Compound  Space group  Case  Theory  Remark  Formation energy [eV/atom]
TiVGe  I4/mmm, no. 139  -  r2SCAN+D3(BJ)  -  -0.66
Ba6Au3Sb2As  Immm, no. 71  -  GGA-PBEsol  -  -0.94
Ir4Pt5  I4/mmm, no. 139  -  HSE  doubtful: it includes the strain energy of another functional's geometry  0.09
Ir4PbGe3  Pm  -  GGA-PBEsol  -  -0.13
Ba4Pd5Rh3Cd4  Cm, no. 8  -  GGA-PBEsol  -  -0.30
RbAg3Br6  P1  -  PET-MAD-S 1.6 (machine-learned potential)  -  -0.80
NbFeNi2  I4/mmm, no. 139  -  r²SCAN  doubtful: it includes the strain energy of another functional's geometry  -0.12
SrMg2Rh  Cmcm, no. 63  -  HSE  doubtful: it includes the strain energy of another functional's geometry  -0.39
Re2SSe2Te  P-1, no. 2  -  rev-vdW-DF2  doubtful: it includes the strain energy of another functional's geometry  -0.33
Sr2P  R-3m, no. 166  -  HSE  doubtful: it includes the strain energy of another functional's geometry  -0.95
CdHgAsBr  Pmma, no. 51  ultrathin sheet, layer count 1  SG4  doubtful: it includes the strain energy of another functional's geometry  -0.30
Ta8Ni  I4/mmm  -  HSE  doubtful: it includes the strain energy of another functional's geometry  -0.02